We ran r²SCAN+rVV10 on AgI4MgRb (I222) and found that its mass density is 4.29 g cm⁻³ and its cohesive energy per atom is 2.74 eV atom⁻¹. We ran HSE06+D3 on BeF4Pb (P-3m1) and found that its total magnetic moment per atom is 0.0 μB per atom.